Computed values

The (11-1) face of monoclinic Th3B2C3 in P2/m was studied in DFT-PBEsol, where its specific surface energy equals 1.19 J m⁻².
rhombohedral Fe4Co8GaSi3 in R-3m was studied in DFT-r2SCAN, where its magnetic moment per atom equals 1.44 Bohr magnetons per atom.
orthorhombic silicon(IV) selenide in Ibam was studied in DFT-HSE06, where its calculated bandgap energy equals 2.92 eV. Measurements on SiSe2 (phase not stated) find a band gap of 2.4 eV.
rhombohedral PbAl2O(BO3)2 in R32 was studied in DFT-r2SCAN, where its heat of formation equals -2.67 eV atom⁻¹.
Within derived from diffusion Monte Carlo on cohesion (with LDA's fixed nodes) and from the RPA on formation and cohesion (on r2SCAN's orbitals), Ca2H3I in P-3m1 is found to have a cohesive-energy deficit in the random-phase approximation (RPA) of 0.17 eV atom⁻¹.
Within r2SCAN+rVV10, the (110) face of orthorhombic elemental fluorine in Cmce is found to have a specific surface energy of 0.11 J m⁻².
Within DFT-PBEsol, cubic BaFeO3 in Pm-3m is found to have a mass density of 6.83 g cm⁻³, an energy relative to competing phases of 99 meV per atom and a density of states at the Fermi level of 0.22 per eV per atom. When BaFeO3 (perovskite type) is measured, the density is 6.303 g/cm³ (X-ray cell volume).
Within DFT-HSE06, ilmenite-type magnesium metastannate is found to have a Young's modulus calculated with HSE06 of 214 GPa, a G of 84 GPa, a B_0 of 160 GPa, a G_min of 65.8 GPa and a linear-to-volume compressibility ratio β_min/β_V of 27.2 %.
tetragonal CrTiO4 in I41md was studied in r2SCANh, where its heat of formation equals -2.69 eV atom⁻¹.
Within r2SCAN+rVV10, tetragonal Cu3SiTe4 in I-42m is found to have a volume per atom of 25.2 Å³/atom.
Within r2SCAN+rVV10, rhombohedral Pb3SnTe4 in R-3m is found to have a heat of formation of -0.43 eV atom⁻¹.
Within DFT-r2SCAN, the (111) face of cubic CsVN2 in Fd-3m is found to have a specific surface energy of 1.12 J m⁻².
Ti6Ni7Al16 in Fm-3m was studied in r2SCAN+DMFT at 600 K with a fixed double counting, paramagnetic, where its E_g (DMFT, paramagnetic) equals 0.0 eV, its DFT+DMFT mass enhancement factor equals 1.10, its DMFT-calculated electronic heat capacity coefficient per f.u. equals 25.3 mJ/(mol K²), its highest DMFT-calculated instantaneous local moment along the quantization axis equals 1.63 Bohr magnetons and its largest long-time local moment (z component, paramagnetic DMFT) equals 0.10 Bohr magnetons.
tetragonal zinc diselenide in P-421m was studied in r2SCAN+rVV10, where its bulk elastic modulus equals 28 GPa.
orthorhombic Sr4CoSbO8 in Cmmm was studied in harmonic phonons (r2SCAN, with PBEsol+U's Born charges), where its minimum optical phonon frequency at q = 0 (r2SCAN, imaginary given as negative) equals -21 cm^-1, its ω_max(Γ) (r2SCAN, no LO-TO splitting) equals 752 cm^-1, its lowest r2SCAN vibrational frequency among modes that double the unit cell (negative for an imaginary mode) equals -22 cm^-1, its wavenumber of the largest imaginary mode at the r²SCAN level (written as negative, 0 if absent) equals -22 cm^-1 and its ω_max (r2SCAN) equals 754 cm^-1.
Within r2SCAN+U, monoclinic Ni3Mo2O8(TeO3) in C2/m is found to have a calculated bandgap energy of 2.96 eV.
Within PBEsol+DMFT at 600 K with a fixed double counting, paramagnetic, hexagonal Ti5CuSb3 in P63/mcm is found to have an E_g (DMFT, paramagnetic) of 0.0 eV, a DFT+DMFT mass enhancement factor of 1.20, a DMFT-calculated electronic heat capacity coefficient per f.u. of 14.5 mJ/(mol K²), a highest DMFT-calculated instantaneous local moment along the quantization axis of 1.70 Bohr magnetons and a largest long-time local moment (z component, paramagnetic DMFT) of 0.20 Bohr magnetons.
Within DFT-r2SCAN, tetragonal Ti4BeBi2 in I4/mcm is found to have a volume per atom of 19.3 Å³/atom.
Within DFT-r2SCAN, rhombohedral Dy3Ir7B2 in R-3m is found to have a volume per atom of 15.6 Å³/atom.
Within r2SCAN+rVV10, orthorhombic Ac3SiTe2 in Fddd is found to have a bulk elastic modulus of 54 GPa.
Nowotny–Juza lithium zinc phosphide was studied in DFT-r2SCAN, where its mass density equals 3.69 g cm⁻³, its energy relative to competing phases equals -132 meV per atom and its E_coh equals 2.80 eV atom⁻¹.
Within DFT-r2SCAN, hexagonal K2NaAs in P63/mmc is found to have a heat of formation of -0.52 eV atom⁻¹.
The (010) surface of Ti4GeSi7 in I212121 was studied in DFT-r2SCAN, where its specific surface energy equals 1.94 J m⁻².
Within r2SCAN+rVV10, orthorhombic La3SnS6 in Cmc21 is found to have a mass density of 4.56 g cm⁻³, an energy relative to competing phases of 76 meV per atom, an E_coh of 5.42 eV atom⁻¹ and a density of states at the Fermi level of 0.13 per eV per atom.